Simulation summary

- NbN (niobium(III) nitride) (space group Cmcm, no. 63), lattice fixed to that of MoN: rSCAN electronic density of states near the Fermi level (within about 0.4 eV) 0.306 states/eV per atom